Computed values

Formula, System, Method, Remark, kt² [%]
"Zn-substituted wurtzite Al0.75Sc0.25N, 12.5% on cation sites, with 4.17% of N sites vacant to compensate", "relaxed lattice parameters and positions (zero stress), one Al30Sc12Zn6N46 SQS, no configurational averaging", DFT (r2SCAN), the same calculation in r2SCAN+rVV10 missed its lab check, 16.3
Be-Si co-doped wurtzite AlN with 4.17% Be and 4.17% Si on the cation sites, "relaxed lattice parameters and positions (zero stress), one Al44Be2Si2N48 SQS, no configurational averaging", DFT (LDA), the same calculation in r2SCAN+rVV10 missed its lab check, 7.5
w-Ga0.75Sc0.25N:Gd with Gd at 8.33% of cation sites, "relaxed lattice parameters and positions (zero stress), one Ga32Sc12Gd4N48 SQS, no configurational averaging", DFT (LDA), not checked against measurements, 12.2
w-Al0.75Sc0.25N:Ga with Ga at 8.33% of cation sites, "relaxed lattice parameters and positions (zero stress), one Al32Sc12Ga4N48 SQS, no configurational averaging", DFT-PBEsol, the same calculation in r2SCAN+rVV10 missed its lab check, 15.7
w-AlN:Y with Y at 8.33% of cation sites, "relaxed lattice parameters and positions (zero stress), one Al44Y4N48 SQS, no configurational averaging", r2SCAN+rVV10, this method missed its lab check, 8.9
Si-doped wurtzite Al0.75Sc0.25N with Si on 6.25% of cation sites and charge-compensating vacancies on 2.08% of cation sites, "(0001) film, -1% biaxial strain, one Al32Sc12Si3N48 SQS", r2SCAN+rVV10, this method missed its lab check, 12.1
wurtzite AlN with Sb on 33.3% of the cation sites, "stress-free, one quasi-random Al32Sb16N48 cell", hybrid DFT (HSE06), the same calculation in r2SCAN+rVV10 missed its lab check; linear only in small fields; functionals disagree widely, 0.7
w-GaN:Lu with Lu at 8.33% of cation sites, "(0001) film, 0% biaxial strain, one Ga44Lu4N48 SQS", DFT (LDA), not checked against measurements, 3.1
"AlN (wurtzite, overall cation-site occupancy: Mg 12.5%, Hf 12.5%, dopants only in every other basal plane)", fully relaxed Al36Mg6Hf6N48 supercell, r2SCAN+rVV10, this method missed its lab check, 10.4
sulfur-substituted ZnO in the wurtzite structure at an anion-site concentration of 2.08%, fully relaxed Zn48O47S supercell, DFT (r2SCAN), not checked against measurements, 7.5
w-AlN:Sc with Sc at 25% of cation sites, "(0001) film, -3% biaxial strain, one Al36Sc12N48 SQS", DFT (r2SCAN), the same calculation in r2SCAN+rVV10 missed its lab check, 5.3
Li-V co-doped wurtzite AlN with 4.17% Li and 4.17% V on the cation sites, "relaxed lattice parameters and positions (zero stress), one Al44Li2V2N48 SQS, no configurational averaging", r2SCAN+rVV10, this method missed its lab check, 7.6
Mg-Ti co-doped wurtzite AlN with 16.7% Mg and 16.7% Ti on the cation sites, "(0001) film, +2% biaxial strain, one Al32Mg8Ti8N48 SQS", DFT (r2SCAN), the same calculation in r2SCAN+rVV10 missed its lab check, 22.0
wurtzite Al0.67Sc0.33N with In on 8.33% of the cation sites, "stress-free, one quasi-random Al28Sc16In4N48 cell", DFT (r2SCAN), the same calculation in r2SCAN+rVV10 missed its lab check, 17.1
Ca-Ta co-doped wurtzite GaN with 25% Ca and 12.5% Ta on the cation sites, "relaxed lattice parameters and positions (zero stress), one Ga30Ca12Ta6N48 SQS, no configurational averaging", DFT (LDA), not checked against measurements; functionals disagree widely, 1.6
"Mg-substituted wurtzite AlN, 18.8% on cation sites, with 6.25% of N sites vacant to compensate", "relaxed lattice parameters and positions (zero stress), one Al39Mg9N45 SQS, no configurational averaging", DFT-PBEsol, the same calculation in r2SCAN+rVV10 missed its lab check, 15.5